Computed values

| Formula | Space group | experiment | Method | Birefringence | Refractive index |
|---|---|---|---|---|---|
| Be3AlAsTe3 | Pmn21 | - | HSEsol, of the electrons alone, at long wavelengths | 0.082 | 2.716 |
| ScTaO4 | I41md | - | r2SCAN, of the electrons alone, at long wavelengths | 0.079 | 2.186 |
| CaGe₃Se₄ | P1, no. 1 | - | B3LYP, of the electrons alone, at long wavelengths | 0.304 | 3.016 |
| LiAl4O5(OH)3 | Cm | - | r2SCAN, of the electrons alone, at long wavelengths | 0.043 | 1.687 |
| CaMg₅Ta₂O₂N₆ | P4bm, no. 100 | - | r2SCAN, of the electrons alone, at long wavelengths | 0.008 | 2.616 |
| α-Bi2O2(SeO3) | Aem2 | - | r2SCAN, of the electrons alone, at long wavelengths | 0.123 | 2.186 |
| Ba₃SrZr₄O₁₂ | P4₂/nmc, no. 137 | - | r2SCAN, of the electrons alone, at long wavelengths | 0.012 | 2.105 |
| NaAlTe₂ | I4/mcm, no. 140 | - | r2SCAN, of the electrons alone, at long wavelengths | 0.293 | 2.573 |
| AlNb₃O₆ | P6₃22, no. 182 | - | HSE06, of the electrons alone, at long wavelengths | 1.377 | 2.933 |
| BaGa₂O₄ | P2₁, no. 4 | - | r2SCAN, of the electrons alone, at long wavelengths | 0.022 | 1.797 |
| ordered Hf₀.₅Ti₀.₅O₂ | I4₁/amd, no. 141 | Hf0.5Ti0.5O2 (orthorhombic, Pbcn): refractive index = 2.08 (film, at 550 nm, as deposited, XPS Hf:Ti 0.48:0.52) | r2SCAN, of the electrons alone, at long wavelengths | 0.177 | 2.152 |
| beta-B₂O₃ | - | B2O3 (amorphous, dense glass): refractive index = 1.468 (at 589 nm, densified glass); B2O3 (hexagonal, P3121): size of the birefringence = 0.033 | r2SCAN, of the electrons alone, at long wavelengths | 0.030 | 1.700 |
| LaPSe₃ | P2₁/m, no. 11 | - | r2SCANh, of the electrons alone, at long wavelengths | 0.272 | 2.877 |
| Ag2Cr3Hf4Si3O24 | C2 | - | r2SCAN, of the electrons alone, at long wavelengths | 0.049 | 1.934 |
| TiNbVO6 | Cm | - | HSE06, on the structure from r2SCAN, of the electrons alone, at long wavelengths | 0.091 | 2.395 |
| Na₁₂Sr₂Ca(CN₂)₉ | P-3m1, no. 164 | - | r2SCAN, of the electrons alone, at long wavelengths | 0.066 | 1.690 |